Calculated properties

When As substituting for Si at the Σ9 (221)[1-10] symmetric tilt grain boundary in fluorite CoSi2 (substitutional at a Si site 0.2 Å from the GB plane, one solute per 1.27 nm²) is calculated with r²SCAN (remark: not checked against measurements), the segregation energy from a substitutional site in bulk CoSi2 (negative if bound) is -0.29 eV.

When Co on an interfacial Si site (coincidence interface, Si-terminated CoSi₂(111) / N-terminated WC-type TaN(0001)) (substituting for Si 2.6 Å from the interface plane, one antisite atom per 0.86 nm², matched at 7:12 surface cells, rotated by 10.9°, TaN strained by -2.2% and -2.2%) is calculated with r²SCAN (remark: not checked against measurements; an idealized interface, with no sites tried inside the TaN; a lower structure may exist; the clean interface may be only metastable; the antisite atom relaxes over 1 Å off that site), the segregation energy from a substitutional site in bulk CoSi2 (negative if bound) is -0.11 eV.